Simulation summary

formula & case & method & remark & neodymium dissolution energy (hexagonal Nd$_{2}$O$_{3}$ in, monoclinic HfO$_{2}$ out) [eV per Nd] & doping-induced shift in the vacuum-level offset (high-E$_{vac}$ side minus low-E$_{vac}$ side, as assigned before doping) [eV] \\
\hline
freestanding Hf$_{0.5}$Zr$_{0.5}$O$_{2}$ membrane with (001) faces and 6 cation layers, derived from the monoclinic P21/c polymorph & alternate Hf and Zr planes, 2×1 cell, no passivation, 2 Nd for Hf and 1 V_O per 53 Å² of cell area, dopants just beneath the outermost cation layer of the face with the lower vacuum level before doping & r2SCAN on r2SCAN+rVV10 geometries & not checked against measurements; the doped film is only metastable; includes a move of the O vacancy to the surface & 0.479 & 1.36 \\